Ba2AgTl4Al3 (No. 115) by PET-OMat-S (machine-learned potential) => formation energy from the elements -0.2 eV/atom
PbHg4S3Se2 (No. 12) by HSE06 => calculated band gap 0.0 eV
Ba3ZnS4 (R-3c) by PBEsol => ρ_calc 4.493 g/cm³, mean NN distance 2.706 Å, lattice constant a 9.082 Å, length of lattice vector c 18.80 Å, S-site bond distance averaged over the first neighbor shell 2.864 Å
B2 ScAu by r2SCAN (remark: without LO-TO splitting) => maximum zone-center phonon frequency (no LO-TO splitting) 146 cm-1
Cd2Hg8Se3STe6 (Pm) by Stillinger-Weber (force field) => V/N 31 Å^3/atom
Mg2CdSnO4 (No. 44) by HSE06 => calculated direct band gap 2.527 eV, harmonic average of the effective mass of holes over crystal directions 0.442 m₀
BeCd3TeS3 (No. 38), on the lattice of BeHg3TeS3 by BEEF-vdW => calculated direct band gap 0.935 eV
ordered CsAl0.5Ga0.5C2O6 (No. 2), +2% uniaxial strain along [100], other dimensions held by HSE06 => absorption edge at α = 10 μm⁻¹ 7.108 eV, reflectivity at 589 nm 5.462 %, refractive index at a wavelength of 589 nm 1.610, extinction coefficient k at 589 nm 0.000, refractive index at a wavelength of 193 nm 1.861, extinction coefficient k at 193 nm 0.021
Fe2Ru9Au (No. 123) by rMS-RPBEl (remark: doubtful: it includes the strain energy of another functional's geometry) => formation energy from the elements 0.2 eV/atom
Ga4TeSe3 (P63mc), +0.5% uniaxial strain along [1-100] by LDA => electron band mass 0.07 m₀
C2H12B2N2 (P21/c) by ωB97X => calculated direct band gap 12.67 eV
CaLaGeSn (No. 38) by PBEsol (remark: without LO-TO splitting) => maximum zone-center phonon frequency (no LO-TO splitting) 188 cm-1
Cr4Mo3 (No. 12) by PET-OMat-S (machine-learned potential) => V/N 13 Å^3/atom
MnPtSi2 (No. 4), spins ferromagnetic by vdW-DF-cx => magnetization M 0.3 μB/atom
Pb3CdS2Se2 (No. 160), -1.5% biaxial strain in the (11-20) plane by r2SCAN => V/N 26 Å^3/atom
NbMo (No. 44) by PET-OMAD-S (machine-learned potential) => K0 201 GPa
AuSi4 (No. 68) by LDA (remark: doubtful: the k-mesh, or the interpolation on it, may be too coarse) => average DOS within approximately ±0.2 eV of the Fermi level 0.388 states/eV per atom
ordered In0.8Al0.2As (No. 8) by HSE06 => calculated band gap 0.8 eV
Ni5CuSi4 (No. 123) by PBEsol => formation energy from the elements -0.4 eV/atom
Ta4Ti5 (I4/mmm) by PET-OMAD-S (machine-learned potential) => lowest optical-branch frequency at the BZ center (negative for an imaginary mode) -42.30 cm-1
DyFe3B2 (No. 191), +2.25% shear strain between [11-20] and [0001] by r2SCAN (remark: doubtful: a reported test of magnetic order or of stability may not show what is said of it) => magnetization M 1.5 μB/atom
CdSc2O4 (No. 227), at 4 GPa by GLLB-SC => calculated band gap 5.4 eV
CaPt3B (No. 99) by PET-OMat-S (machine-learned potential) (remark: without LO-TO splitting) => maximum zone-center phonon frequency (no LO-TO splitting) 602 cm-1
In2SSeTe (No. 6) by r2SCAN+D3(BJ) => harmonic average of the effective mass of holes over crystal directions 0.456 m₀